Simulation summary

Compound, Space group, Case, Functional, Remark, Isotropic ⁷⁵As hyperfine coupling a [MHz], Axial ⁷⁵As hyperfine coupling b (A∥ = a + 2b) [MHz]
zinc-blende GaAs, F-43m, "Zn on Ga's site next to a vacancy of As, charge -1, spin 1/2, about Cs symmetry, nucleus: As with 4 Ga at 2.44 to 2.52 Å, 5.96 Å from the atom with the most spin, mean of 2 alike", PBEsol on HSE06 geometries, this charge is never the stable one; the isotropic part lacks core polarization; in a test radical the isotropic part was over 25% off the all-electron value, 121, 6.38